formula & space group & system & functional & result \\
\hline
Ti$_{2}$ZnGe$_{3}$ & Amm2, no. 38 & biaxial ε$_{∥}$ = -1%, (100) plane & TASK & density of states N(E) averaged over approximately E$_{F}$ ± 0.2 eV 0.441 states/eV per atom \\
TaNi$_{4}$Cu & F$\bar{4}$3m, no. 216 & - & PBEsol & intraband plasma frequency ω$_{p}$ (isotropic average) 3.007 eV; (ρλ)_avg over directions 14.19 10⁻¹⁶ Ω m²; VRH Poisson's ratio 0.299; longitudinal sound velocity v$_{l}$ (polycrystalline) 5.789 km s⁻¹; v$_{t}$ (polycrystal) 3.102 km s⁻¹; θ$_{D}$^el 455.2 K \\